We ran r²SCAN on ZnPd12Sc3 (P4/mmm) and found that its abs. cross section per particle volume (small sphere in water, 400–700 nm) is 9.7 μm²/μm³ and its abs. cross section per particle volume (small sphere in water, 700–1350 nm) is 6.8 μm²/μm³. We ran r²SCAN on In2AuMg2 (I4/mmm) and found that its abs. cross section per particle volume (small sphere in water, 400–700 nm) is 5.7 μm²/μm³ and its abs. cross section per particle volume (small sphere in water, 700–1350 nm) is 1.4 μm²/μm³. When Al2Ba3Ge3 (Cmcm) is calculated with r²SCAN, the abs. cross section per particle volume (small sphere in water, 400–700 nm) is 10 μm²/μm³ and the abs. cross section per particle volume (small sphere in water, 700–1350 nm) is 3.4 μm²/μm³. We ran r²SCAN on AlInAu3 (P21/m) and found that its abs. cross section per particle volume (small sphere in water, 400–700 nm) is 12 μm²/μm³ and its abs. cross section per particle volume (small sphere in water, 700–1350 nm) is 2.3 μm²/μm³. We ran r²SCAN on Rh9Y2B6 (P6/mmm) and found that its abs. cross section per particle volume (small sphere in water, 400–700 nm) is 16 μm²/μm³ and its abs. cross section per particle volume (small sphere in water, 700–1350 nm) is 5.7 μm²/μm³. When InPt2Sc (P4/mmm) is calculated with r²SCAN, the abs. cross section per particle volume (small sphere in water, 400–700 nm) is 14 μm²/μm³ and the abs. cross section per particle volume (small sphere in water, 700–1350 nm) is 5.8 μm²/μm³. When Mg2Ni3In3 (P63/mcm) is calculated with r²SCAN, the abs. cross section per particle volume (small sphere in water, 400–700 nm) is 14 μm²/μm³ and the abs. cross section per particle volume (small sphere in water, 700–1350 nm) is 3.7 μm²/μm³. When SnIn5Ba5 (P-6m2) is calculated with r²SCAN, the abs. cross section per particle volume (small sphere in water, 400–700 nm) is 17 μm²/μm³ and the abs. cross section per particle volume (small sphere in water, 700–1350 nm) is 4.6 μm²/μm³. When Ga5CoTm (P4/mmm) is calculated with r²SCAN, the abs. cross section per particle volume (small sphere in water, 400–700 nm) is 9.1 μm²/μm³ and the abs. cross section per particle volume (small sphere in water, 700–1350 nm) is 5.2 μm²/μm³. When SrAg2Ga (P63/mmc) is calculated with r²SCAN, the abs. cross section per particle volume (small sphere in water, 400–700 nm) is 42 μm²/μm³ and the abs. cross section per particle volume (small sphere in water, 700–1350 nm) is 4.1 μm²/μm³. We ran r²SCAN on Sn2AuRhLa (P4/nmm) and found that its abs. cross section per particle volume (small sphere in water, 400–700 nm) is 21 μm²/μm³ and its abs. cross section per particle volume (small sphere in water, 700–1350 nm) is 7.1 μm²/μm³. When Bi2Pt3Sb (Cmcm) is calculated with r²SCAN, the abs. cross section per particle volume (small sphere in water, 400–700 nm) is 18 μm²/μm³ and the abs. cross section per particle volume (small sphere in water, 700–1350 nm) is 3.0 μm²/μm³. When Ho2ReB6 (Pbam) is calculated with r²SCAN, the abs. cross section per particle volume (small sphere in water, 400–700 nm) is 10 μm²/μm³ and the abs. cross section per particle volume (small sphere in water, 700–1350 nm) is 5.8 μm²/μm³. When Au2GaBi2 (C2/m) is calculated with r²SCAN, the abs. cross section per particle volume (small sphere in water, 400–700 nm) is 10 μm²/μm³ and the abs. cross section per particle volume (small sphere in water, 700–1350 nm) is 2.7 μm²/μm³. When Mn2GeC (P63/mmc) is calculated with r²SCAN, the abs. cross section per particle volume (small sphere in water, 400–700 nm) is 10 μm²/μm³ and the abs. cross section per particle volume (small sphere in water, 700–1350 nm) is 3.0 μm²/μm³. When SnAg3 (Imm2) is calculated with r²SCAN, the abs. cross section per particle volume (small sphere in water, 400–700 nm) is 16 μm²/μm³ and the abs. cross section per particle volume (small sphere in water, 700–1350 nm) is 3.1 μm²/μm³. We ran r²SCAN on Sc3Ru2Ir (P4/mmm) and found that its abs. cross section per particle volume (small sphere in water, 400–700 nm) is 16 μm²/μm³ and its abs. cross section per particle volume (small sphere in water, 700–1350 nm) is 7.8 μm²/μm³. When Ga4Cu4Sr3 (Immm) is calculated with r²SCAN, the abs. cross section per particle volume (small sphere in water, 400–700 nm) is 35 μm²/μm³ and the abs. cross section per particle volume (small sphere in water, 700–1350 nm) is 5.9 μm²/μm³. When Zn6Cu5Rh (Cmmm) is calculated with r²SCAN, the abs. cross section per particle volume (small sphere in water, 400–700 nm) is 23 μm²/μm³ and the abs. cross section per particle volume (small sphere in water, 700–1350 nm) is 2.2 μm²/μm³. We ran r²SCAN on Al2Y3Si4 (C2/m) and found that its abs. cross section per particle volume (small sphere in water, 400–700 nm) is 17 μm²/μm³ and its abs. cross section per particle volume (small sphere in water, 700–1350 nm) is 4.2 μm²/μm³. When Pd2Y5Te2 (Cmce) is calculated with r2SCAN+rVV10, the abs. cross section per particle volume (small sphere in water, 400–700 nm) is 19 μm²/μm³ and the abs. cross section per particle volume (small sphere in water, 700–1350 nm) is 8.0 μm²/μm³. We ran r²SCAN on AlInAu6Sr2 (C2/m) and found that its abs. cross section per particle volume (small sphere in water, 400–700 nm) is 27 μm²/μm³ and its abs. cross section per particle volume (small sphere in water, 700–1350 nm) is 4.1 μm²/μm³. We ran r²SCAN on AgPd3Sc4 (P4/mmm) and found that its abs. cross section per particle volume (small sphere in water, 400–700 nm) is 30 μm²/μm³ and its abs. cross section per particle volume (small sphere in water, 700–1350 nm) is 7.2 μm²/μm³. We ran r²SCAN on CoSn2 (cobalt distannide) (Fm-3m) and found that its abs. cross section per particle volume (small sphere in water, 400–700 nm) is 14 μm²/μm³ and its abs. cross section per particle volume (small sphere in water, 700–1350 nm) is 7.3 μm²/μm³.